Simulation summary

Mg2HfZrTi2O10 [Cm] by LDA+U (remark: doubtful: it includes the strain energy of another functional's geometry) -> energy of mixing from MgZrTiO5 and MgHfTiO5 in the Amm2 structure 0.063 meV/atom